Computed values

We ran r2SCAN+rVV10 on the reaction Al-O + H2O → Al-OH + H-O of one molecule with one Al-O bond in amorphous Al2SiO5 (at one 1.92 Å bond picked for a low transition state, with the attacked Al bonded to 5 O, and the leaving O to 3 Al at angles of 124° and 127° to the bond, in the product) (remark: a learned potential made the glass; other bonds change too) and found that its Bader charge of the attacked Al is 2.52 e, its Bader charge of the leaving O is -1.54 e, its Bader charge of the molecule's O is -1.52 e and its Bader charge of the transferred H is 0.65 e.
We ran r2SCAN+rVV10 on the reaction Al-O + HF → Al-F + H-O of one molecule with one Al-O bond in HfAl2O5 with an amorphous structure (product state at one 1.8 Å bond chosen for a low-energy transition state, attacked Al bonded to 4 O, leaving O bonded to 3 Al at 120° and 131° to that bond) (remark: a learned potential made the glass; other bonds change too; the molecule falls apart with no barrier) and found that its Bader charge of the attacked Al is 2.52 e, its Bader charge of the leaving O is -1.53 e, its Bader charge of the molecule's F is -0.90 e and its Bader charge of the transferred H is 0.65 e.
When the reaction Al-N + H2 → Al-H + H-N of one molecule with one Al-N bond in amorphous AlN (at one 1.97 Å bond picked as typical, with the attacked Al bonded to 4 N, and the leaving N to 4 Al at angles of 89°, 107° and 112° to the bond, with the molecule beside it, before it reacts) is calculated with r2SCAN+rVV10 (remark: a learned potential made the glass), the Bader charge of the attacked Al is 2.41 e, the Bader charge of the leaving N is -2.38 e, the Bader charge of the molecule's attacking H is -0.03 e and the Bader charge of the transferred H is -0.08 e.
When the reaction Al-N + H2O → Al-OH + H-N of one molecule with one Al-N bond in Al3O3N with an amorphous structure (at one 1.87 Å bond picked for a low transition state, with the attacked Al bonded to 3 O and 1 N, and the leaving N to 4 Al at angles of 87°, 116° and 129° to the bond, in the product) is calculated with r2SCAN+rVV10 (remark: a learned potential made the glass; other bonds change too; the attacked bond doesn't fully break), the Bader charge of the attacked Al is 2.48 e, the Bader charge of the leaving N is -2.00 e, the Bader charge of the molecule's O is -1.48 e and the Bader charge of the transferred H is 0.38 e.
We ran r2SCAN+rVV10 on the reaction Al-O + H2 → Al-H + H-O of one molecule with one Al-O bond in Al2O3 with an amorphous structure (bare site, one typical 1.79 Å bond, target Al with 5 O neighbors, leaving O with 3 Al neighbors, angles to the bond 121° and 129°) (remark: a learned potential made the glass) and found that its Bader charge of the attacked Al is 2.50 e and its Bader charge of the leaving O is -1.66 e.
When the reaction Al-O + H2O → Al-OH + H-O of one molecule with one Al-O bond in Zr2Al2O7 with an amorphous structure (at one 1.81 Å bond picked as typical, with the attacked Al bonded to 5 O, and the leaving O to 1 Al and 2 Zr at angles of 112° and 133° to the bond, at the transition state) is calculated with r2SCAN+rVV10 (remark: a learned potential made the glass; other bonds change too; the attacked bond doesn't fully break; a higher saddle may lie on the way), the Bader charge of the attacked Al is 2.52 e, the Bader charge of the leaving O is -1.42 e, the Bader charge of the molecule's O is -1.44 e and the Bader charge of the transferred H is 0.63 e.